Simulation summary

bare W(110), reaction WOCl4 → WOCl3* + Cl* at a full inhibitor layer of (dimethylamino)trimethylsilane (bound by SiMe3(NMe2) → SiC5H14N* + ½ H2; 2.0 per nm²), less one molecule per cell,, 1.48 nm² cell / optB88-vdW//r²SCAN+rVV10 (remark: not checked against measurements) / ΔE_rxn (separated reactants → adsorbed products) -6.12 eV
amorphous SiO2 with 4.1 OH per nm², reaction C4H7O2* + H2O → nPrCOOH + OH* at a full inhibitor layer of butanoic acid (bound by nPrCOOH + OH* → C4H7O2* + H2O; 3.4 per nm²), 1.45 nm² cell / optB88-vdW//r²SCAN+rVV10 (remark: r2SCAN+rVV10 missed its lab check on layers' densities and losses; one patch of a glass that a learned potential made; the slab has a lower form) / ΔE_rxn (separated reactants → adsorbed products) -0.82 eV / ΔE_rxn (separated reactants → separated products) 0.56 eV / ΔE, separated reactants → separated products, annealed surface 0.38 eV / by-product desorption energy 1.38 eV
bare TiN(100) slab, reaction Mo(CO)6 → Mo(CO)5* + CO* at a full inhibitor layer of butanethiol (bound by BuSH → C4H9S* + ½ H2; 5.6 per nm²), less one molecule per cell,, 1.78 nm² supercell / rev-vdW-DF2//r²SCAN+rVV10 (remark: not checked against measurements; other bonds change too; the reference layer relaxed to a lower form) / ΔE_rxn (separated reactants → adsorbed products) 1.38 eV
bare a-HfO₂, reaction MoO2Cl2 → MoO2Cl* + Cl* at a full inhibitor layer of aniline (bound by aniline → C6H6N* + H*; 1.7 per nm²), less one molecule per cell,, 1.19 nm² supercell / rev-vdW-DF2//r²SCAN+rVV10 (remark: not checked against measurements; one patch of a glass that a learned potential made; the reference layer relaxed to a lower form) / ΔE_rxn (separated reactants → adsorbed products) -2.43 eV
Ru(0001) (clean surface), reaction NiCp2 → C10H9Ni* + H* (by C-H scission; NiCp2 = bis(cyclopentadienyl)nickel) at a full inhibitor layer of (dimethylamino)trimethylsilane (bound by SiMe3(NMe2) → SiC5H14N* + ½ H2; 1.9 per nm²), 1.57 nm² supercell / r²SCAN+rVV10 (remark: not checked against measurements; the inhibitors move aside, over an unknown barrier) / ΔE_rxn (separated reactants → adsorbed products) -0.93 eV
amorphous Si₃N₄ with F and NH surface densities of 4.3 and 4.3 nm⁻², respectively, reaction Mo(PhEt)2 → Mo(PhEt)* + PhEt (Mo(PhEt)2 = bis(ethylbenzene)molybdenum), 1.16 nm² supercell / r²SCAN+rVV10 (remark: not checked against measurements; a structure isn't fully relaxed; its edge-sharing tetrahedra may be unusually reactive; one patch of a glass that a learned potential made; the slab has a lower form) / ΔE_rxn (separated reactants → separated products) 1.13 eV
Cu(111) (clean surface), reaction Ru(EtCp)2 → Ru(EtCp)* + EtCp* (Ru(EtCp)2 = bis(ethylcyclopentadienyl)ruthenium) at a full inhibitor layer of 1-hexene (bound by BuCHCH2 → C6H11* + ½ H2; 2.7 per nm²), less one molecule per cell,, 1.48 nm² supercell / optB88-vdW//r²SCAN+rVV10 (remark: not checked against measurements; the inhibitors move aside, over an unknown barrier) / ΔE_rxn (separated reactants → adsorbed products) 0.63 eV
amorphous WO₃ with 4.1 OH per nm² (a model of tungsten's native oxide) on which MoOF₄ has reacted with a surface O-H* to give O-MoOF₃* and HF, reaction MoOF3* + H2 → MoHF3(OH)*, 1.46 nm² supercell / optB88-vdW//r²SCAN+rVV10 (remark: not checked against measurements; one patch of a glass that a learned potential made; the precursor's own reaction is doubtful) / energy of the adsorbed products relative to the separated reactants, with surface annealing 0.96 eV
disordered RuO₂ on Ru(0001) with an OH density of 3.8 nm⁻² (ruthenium native-oxide model), reaction Hf(MeCp)2Me2 → Hf(MeCp)2Me* + Me* (Hf(MeCp)2Me2 = dimethylbis(methylcyclopentadienyl)hafnium), 1.57 nm² supercell / RPBE//r²SCAN+rVV10 (remark: not checked against measurements; its electronic state is in doubt; one patch of a glass that a learned potential made) / ΔE_rxn (separated reactants → adsorbed products) -0.25 eV
bare Mo(110), reaction [C5H4N]* + MoF6 → F* + [C5H4N]MoF5* at a full inhibitor layer of pyridine (bound by pyridine → C5H4N* + ½ H2; 4.6 per nm²), 1.54 nm² cell / r²SCAN+rVV10 (remark: not checked against measurements) / ΔE_rxn (separated reactants → adsorbed products) -1.75 eV
Si(100)-(2×1), with one H on each dimer atom, carrying the product of Si-H* + Mo(NMe2)4 → Si-Mo(NMe2)3* + HNMe2, reaction Mo(NMe2)3* + H2 → MoH(NMe2)2* + HNMe2, 1.18 nm² supercell / rev-vdW-DF2//r²SCAN+rVV10 (remark: not checked against measurements; the precursor's own reaction is doubtful) / ΔE_rxn (separated reactants → adsorbed products) 0.24 eV / ΔE_rxn (separated reactants → separated products) 0.83 eV / by-product desorption energy 0.59 eV
wurtzite CoO(0001) with 5.7 bridging OH per nm² (a model of cobalt's native oxide), carrying the product of O-H* + RuCpEt(CO)2 → O-RuEt(CO)2* + CpH, reaction RuEt(CO)2* + H2 → RuH(CO)2* + C2H6, 1.40 nm² supercell / r²SCAN+rVV10 (remark: not checked against measurements) / ΔE_rxn (separated reactants → adsorbed products) -0.92 eV / ΔE_rxn (separated reactants → separated products) -0.58 eV / by-product desorption energy 0.33 eV
amorphous Al2O3 with 7.2 OH per nm², reaction GaCl3 → GaCl2* + Cl* at a full inhibitor layer of aniline (bound by aniline + OH* → C6H6N* + H2O; 4.5 per nm²), 1.11 nm² cell / optB88-vdW//r²SCAN+rVV10 (remark: not checked against measurements; in the adsorbed product the ligand only bridges to the surface; one patch of a glass that a learned potential made; the slab has a lower form) / ΔE_rxn (separated reactants → adsorbed products) 0.04 eV